Simulation summary

[PBE+D3(BJ)] Ga2 S1 Se1 (R3m, #160), 2D slab, 3 layers thick (remark: doubtful): electron affinity = 4.56 eV
[GGA-PBE] La1 O3 Y1 (P3m1, #156), cadmium at the yttrium position (Cd(Y)), 1 out of 6: calculated gap between filled and empty levels = 0.000 eV
[HSE] chalcopyrite ZnGeP₂ (I4̄2d, #122), (110) facet, slab thickness = 9.7 Å: electron affinity = 4.40 eV [lab value: ZnGeP2 (I-42d): electron affinity = 3.58 eV]
[GGA-PBE] Ga1 Mo1 Si1 (P3₂12, #153), (0001) facet, slab thickness = 13.2 Å: work function = 4.11 eV
[GGA-PBEsol] Mo1 Re2 Te8 W1 (Pm, #6): density of states within about 0.4 eV of the Fermi level = 0.407 states/eV per atom
[rSCAN] Al3 Cu1 (P3̄m1, #164), (101̄0) facet, slab thickness = 9.7 Å: density of states within about 0.2 eV of the Fermi level = 0.299 states/eV per atom
[r²SCAN] Bi1 Sb1 Te3 (R3m, #160), 2D slab, 2 layers thick (remark: doubtful): electron affinity = 4.22 eV
[GGA-PBE] Al2 Ga2 O8 Si1 (C2/m, #12), tin at the gallium position (Sn(Ga)), 1 out of 4 (remark: doubtful): substitution energy = 3.36 eV